Calculated properties

formula  symmetry  case  theory  result  measured
PbSi5C5Sn  No. 6  -  SevenNet-l3i5 (machine-learned potential)  lowest optical phonon at the zone centre (negative if imaginary) -33.67 cm⁻¹  -
MoSi  P213  -  MACE-MPA-0 (machine-learned potential)  energy of formation -0.40 eV/atom  -
ordered GaP0.75As0.25  No. 8  +1.5% [010] uniaxial strain  GFN1-xTB (tight binding)  volume 23.0 Å³/atom  -
Ba  Fm-3m  -  PBE  elastic constant C44 9.51 GPa; Poisson's ratio (Hill average) 0.295  Ba (bcc (A2), Im-3m): Poisson's ratio = 0.276